Within r2SCAN, the (100) surface of HfZrGa2 (I-4m2) (9.6 Å film) is found to have a N(E) within ~0.2 eV of E_F of 0.750 states/eV per atom.

Within HISS, the (110) surface of CuTiHf (P4/nmm, no. 129) (slab thickness = 4.3 Å) is found to have a N(E) within ~0.2 eV of E_F of 0.973 states/eV per atom.

Within r2SCAN, the (110) surface of AlCo2Mn (Fm-3m, no. 225) (slab thickness = 6.0 Å) is found to have a N(E) within ~0.2 eV of E_F of 0.536 states/eV per atom, a spin polarization around the Fermi energy of -16.71 % and a largest local magnetic moment (spin contribution) of 3.486 μB.

Within r2SCAN, the (100) surface of In2Pd5Ge (Pbam, no. 55) (slab thickness = 5.6 Å) is found to have a N(E) within ~0.2 eV of E_F of 0.412 states/eV per atom.

The (100) surface of TaWMo2 (Immm) (11.1 Å film) was studied in HSE06, where its N(E) within ~0.2 eV of E_F equals 0.542 states/eV per atom.

Within HSE06, the (110) surface of In4MgSr5 (P4/mmm, no. 123) (slab thickness = 8.6 Å) is found to have a N(E) within ~0.2 eV of E_F of 0.681 states/eV per atom.

Within r2SCAN, a (110) film of Au8Ag (about 12 Å thick ({100} on the underlying cubic axes), with Pt for the outermost Au) is found to have a N(E) within ~0.2 eV of E_F of 0.715 states/eV per atom.

A slab cut parallel to the (110) plane of CoRu2Sc3 (film thickness ~9 Å, {110}-oriented with respect to the parent cubic axes, Rh in place of the outermost Co) was studied in r2SCAN, where its N(E) within ~0.2 eV of E_F equals 0.825 states/eV per atom.

Within HSE06, the (101) surface of ordered Hf2Sn0.5Ge0.5 (P4/mcc, no. 124) (slab thickness = 6.3 Å) is found to have a N(E) within ~0.2 eV of E_F of 0.450 states/eV per atom.

Within LDA, the (100) surface of Au2CuIn (I4/mmm) (8.3 Å film) is found to have a N(E) within ~0.2 eV of E_F of 0.311 states/eV per atom.

The (001) surface of In2CuAu6 (P4_2/mnm, no. 136) (slab thickness = 8.0 Å) was studied in PBEsol, where its N(E) within ~0.2 eV of E_F equals 0.405 states/eV per atom.

The (110) surface of V3Cr (P4/mmm) (4.1 Å film) was studied in PBEsol, where its N(E) within ~0.2 eV of E_F equals 1.630 states/eV per atom.